First-principles data

Co4Pt2TiNiAl8 (Imm2)
functional: r2SCAN
remark: doubtful: it includes the strain energy of another functional's geometry
E_mix (ref. Co2PtNiAl4 and Co2PtTiAl4, both Amm2): 35.24 meV per atom